{"compound": "Al3Ir", "space_group": "P63/mmc", "system": "free-standing 0.95 nm diameter [2-1-10] nanowire, 20 atoms per repeat, as Al15Ir5, in a competing spin state with moments of up to 0.08 μB that sum to 0.15 μB", "method": "DFT-r2SCAN", "energy per 20-atom cell relative to the nonmagnetic state [eV]": -0.001}